Computed values

When BaGa2Zn2 (P4/nmm) is calculated with SevenNet-l3i5 (machine-learned potential), the volume is 23 Å³ per atom.